{"compound": "orthorhombic Rh3Pd3Zn3In2Ga", "space_group": "Cmm2, no. 35", "method": "PET-OMat-S (machine-learned potential)", "remark": "doubtful: the cell and its end members may not have kept one structure", "excess enthalpy over a mechanical mixture of P4mm RhPdZnGa and P4mm RhPdZnIn [meV per atom]": 15.02}